DFT results

At the r2SCAN level, Mg5Pd6In [Immm] shows a nearest neighbours (Mg–Pd) of 2.73 Å and a nearest neighbours (Pd–In) of 2.77 Å. According to HSE06, C22H32CoN2O10 [P1] has a theoretical band gap of 4.15 eV. At the r2SCAN level, Mg14NiBi [P-6m2] shows an electrons per atom (filled shells, Ni 3d) of 9.1, a band centre from the Fermi level (filled shells, Ni 3d) of -1.29 eV, an electrons per atom (filled shells, Bi 6s) of 2.0, a band centre from the Fermi level (filled shells, Bi 6s) of -11.56 eV, an electrons per atom (filled shells, Bi 6p) of 4.7 and a band centre from the Fermi level (filled shells, Bi 6p) of -3.46 eV. According to r2SCAN, BaZnGeO4 [P63] has a mean electron mass of 0.40 m_e. At the r2SCAN level, ScPd5Ag2 [I4/mmm] shows a width of hyperbolic range of 0.00 eV and a mean interband ε2 from 800 to 2500 nm of 39. At the r2SCAN level, Ti6TaSn [Amm2] shows an electrons per atom (filled shells, Ti 3d) of 2.9, a band centre from the Fermi level (filled shells, Ti 3d) of -1.37 eV, an electrons per atom (filled shells, Ta 5d) of 4.1, a band centre from the Fermi level (filled shells, Ta 5d) of -1.66 eV, an electrons per atom (filled shells, Sn 5s) of 1.3 and a band centre from the Fermi level (filled shells, Sn 5s) of -8.41 eV. According to r²SCAN+rVV10, La3AsNS [P21/m] has a reflectance (450 nm) of 29 %, a reflectance (550 nm) of 26 %, a reflectance (633 nm) of 24 % and a reflectance (650 nm) of 24 %. According to r2SCAN, NZP-type SrTi4(PO4)6 has an electrons per atom (filled shells, Ti 3d) of 1.9, a band centre from the valence band top (filled shells, Ti 3d) of -3.76 eV, an electrons per atom (filled shells, P 3p) of 1.0, a band centre from the valence band top (filled shells, P 3p) of -5.04 eV, an electrons per atom (filled shells, O 2p) of 5.0 and a band centre from the valence band top (filled shells, O 2p) of -2.74 eV.